Pd3Si (Pnma): calculated and measured properties

Density: lab: 10.12 g/cm³ (Fe3C type); 10.118 g/cm³ (X-ray) | calculated: revTPSS 10.18 g/cm³; DFT (PBE) 9.71 g/cm³; DFT (PBEsol) 10.16 g/cm³; DFT (r2SCAN) 9.94 g/cm³
Formation energy: lab: -253 kJ/mol, or -0.655 eV/atom (formation enthalpy, 298 K); -252.3 kJ/mol, or -0.65373 eV/atom (formation enthalpy) | calculated: RPBE -0.59 eV/atom; vdW-DF3-opt2 -0.595 eV/atom; HSE06+D3 -0.79 eV/atom; DFT (PBE) -0.607 eV/atom; hybrid DFT (HSE06) -0.745 eV/atom; PBE0 -0.766 eV/atom; revTPSS -0.649 eV/atom; DFT (r2SCAN) -0.608 eV/atom; vdW-DF-cx -0.616 eV/atom; DFT (PBEsol) -0.651 eV/atom; HSEsol -0.773 eV/atom; BLYP -0.485 eV/atom; DFT (LDA) -0.654 eV/atom; BEEF-vdW, with its ensemble's spread -0.569 eV/atom